| Compound | Space group | System | Functional | Remark | Result |
|---|---|---|---|---|---|
| triclinic Pt2Te2Se3S5 | P1 | - | r²SCAN+rVV10 | doubtful: the gap is so narrow that the bands may be inverted | mean electron mass 0.41 electron masses |
| B5P2AsSb2 | R3m | - | MACE-MPA-0 (machine-learned potential) | without LO-TO splitting | top optical phonon 559 cm⁻¹ |
| rhombohedral Cu4C4N4SeS3 | R3m | - | HISS+SOC | doubtful: it includes the strain energy of another functional's geometry | energy of mixing from CuCNS and CuCNSe in the R3m structure 1.441 meV/atom |
| monoclinic CsLiCd3O4(010) | Cm | thickness t = 5.6 Å | GGA-PBEsol | - | mean distance to the nearest neighbour 2.134 Å; distance between the film's outermost nuclei 4.151 Å; shortest distance between two atoms 1.905 Å |
| tetragonal Mg2Pd3Zn | P4/mmm | - | GGA-PBEsol | - | bulk modulus 122 GPa |
| monoclinic SrRh2Bi2 | P2_1/m | - | r²SCAN | - | energy of formation -0.47 eV per atom |
| Fe7Co | Pmmm | neutral Fe vacancy (site 4 of 5), 32-atom cell | r²SCAN | - | mean outward shift of the defect site's first shell of neighbours -0.101 Å; largest shift of a host atom 0.134 Å |
| monoclinic Ca2Bi3(110) | C2/m | thickness t = 12.0 Å | DFT-LDA | - | density of states within about 0.2 eV of the Fermi level 0.519 states/eV per atom |